VNb₁₀CrAsTe₁₅(101̄) surface (Pm, #6), slab: large by RPBE -> RPBE adsorption energy of N -1.16 eV
KBa3Sn2TaO10 (I4mm) by r2SCAN meta-GGA -> V/N 15 A^3/atom
GaSrSbO (P6₃mc, #186) by r2SCAN+rVV10 -> V/N 23 A^3/atom
Ag₃VO₄ (silver orthovanadate) (I4̄2m, #121) by r2SCAN meta-GGA -> magnetic moment per atom 0.0 μ_B/atom
alpha-Cu₂BaS₂, V(S) center by the study of a defect in HSE06 (on r2SCAN's structures) -> donor ionisation energy EC − ED calculated with HSE06 1.42 eV, defect acceptor ionization energy EA − EV calculated with HSE06 1.81 eV, HSE06 energy separation between the deepest anion vacancy level and the nearer band edge 0.65 eV
Ti₃YO₆ (P1̄, #2) by r2SCAN meta-GGA -> magnetic moment per atom 0.0 μ_B/atom
Ba₃Ge₄ (P4̄m2, #115) by r2SCAN+rVV10 -> area-weighted mean surface energy from the Wulff construction 0.46 J/m^2, largest {hkl} Wulff area fraction 52 %, flatness of the equilibrium crystal habit 1.62, degree of elongation of the equilibrium particle shape 1, sphericity of the equilibrium crystal shape 0.86, formation energy at a particle size of 5 nm -0.503 eV per atom
Zr₃₀KGe₈N₁₀Te₄ (P2/m, #10) by r2SCAN meta-GGA -> magnetic moment per atom 0.0 μ_B/atom
BSe (boron monoselenide) (R3̄m, #166), (0001) face by r2SCAN+rVV10 -> IP 5.4 eV
Zn₂SiSe₄ (I4̄, #82) by r2SCAN+rVV10 -> magnetic moment per atom 0.0 μ_B/atom
Dy₂O₃ (dysprosium sesquioxide) (P3̄m1, #164) by r2SCAN meta-GGA -> clamped-ion permittivity ε∞ computed with the r2SCAN functional 4.17; vs experimental value: Dy2O3 (phase not stated): electronic permittivity 3.42 (optical-region permittivity, evaporated thin film, amorphous or polycrystalline)
TlTaNb12O33 (Pmmm) by r2SCAN meta-GGA -> V/N 15 A^3/atom
Nb₂CuNa₃Sb₂O₁₂ (P1̄, #2) by r2SCAN meta-GGA -> computed VBM–CBM gap 0.8 eV
NiZr2Te4 (C2/m), (001) surface, slab: large by RPBE -> RPBE adsorption energy of H 0.84 eV, *CO adsorption energy ΔE from RPBE -0.52 eV, RPBE adsorption energy difference ΔE_H − ΔE_CO 1.37 eV
As6S5 (P1) by HSE06 hybrid DFT -> computed VBM–CBM gap 2.3 eV
SrCaS2 (R-3m) by r2SCAN meta-GGA -> magnetic moment per atom 0.0 μ_B/atom
ZnKAs (P4/nmm, #129) by r2SCAN+rVV10 -> formation enthalpy -0.6 eV per atom
Mn2FeIr5 (Amm2) by r2SCAN meta-GGA -> formation enthalpy -0.2 eV per atom
Hg₂SiS₄ (I4̄2m, #121) by HSE06+D3 -> computed VBM–CBM gap 2.1 eV
Ga₄Li₃AsTe₆ (R3, #146) by HSE06 hybrid DFT -> computed smallest valence-to-conduction band separation at the same k-point 1.84 eV, computed energy gap including spin-orbit interaction 1.55 eV
Ba11Bi4Te5 (Cc), neutral Te vacancy, Te-rich by r2SCAN+rVV10 -> defect formation energy 4.5 eV
Co₂ScSi₂ (P4/nmm, #129) by r2SCAN meta-GGA -> computed VBM–CBM gap 0.0 eV
ZnHfN2 (Pna21), neutral Hf vacancy, Hf-rich by r2SCAN meta-GGA -> defect formation energy 10.1 eV
PbAg₂P₂ (Cmcm, #63) by r2SCAN meta-GGA -> ρ_calc 7.41 g/cm³, E_hull (compound itself excluded from the hull) 99 meV/atom, D(EF) 0.41 per eV per atom
thortveitite-type indium digermanate (C2/m, #12) by r2SCAN+rVV10 -> ρ_calc 5.69 g/cm³, E_hull (compound itself excluded from the hull) 41 meV/atom, atomisation energy per atom 4.88 eV per atom
Ti₄Rb₁₈O₁₇ (P1̄, #2), Oᵢ center by r2SCAN meta-GGA -> volume occupied by a single inserted O atom -7.3 Å^3, change in total magnetic moment of the cell on adding one O atom 2 Bohr magnetons
TlIn₃B₄O₁₂ (R3̄c, #167) by r2SCAN+rVV10 -> bulk modulus 171 GPa
Al₂NiMn (R3̄m, #166) by r2SCAN meta-GGA -> bulk modulus 128 GPa
TiCl₂ (titanium(II) chloride) (P6₃/mmc, #194), (0001) face by r2SCAN+D4 -> surface energy per unit area 0.1 J/m^2
Al₄Ce₄Ca₄Ge₃SiO₂₄ (R3, #146) by r2SCAN+U (remark: the magnetic order is undecided) -> max. atomic moment 0.95 Bohr magnetons, magnetisation μ0M 0.11 T, ferromagnetic stabilization energy relative to the lowest competing magnetic order 0.0 meV per magnetic atom
RuCd₂Cl₆ (C2/m, #12) by r2SCAN meta-GGA -> V/N 24 A^3/atom
V2Mo3O12 (P21212) by r2SCAN+U -> max. atomic moment 1.42 Bohr magnetons, magnetisation μ0M 0.00 T, ferromagnetic stabilization energy relative to the lowest competing magnetic order -8 meV per magnetic atom